First-principles data

With GFN1-xTB (tight binding), we obtain for ordered AlP0.75As0.25 (space group R3m) a bulk modulus of 69 GPa.
Calculations on YTlSSe (space group P-6m2) (uniaxial [0001] strain of -3.6%) with DFT (PBEsol) yield a volume of 26 Å³/atom.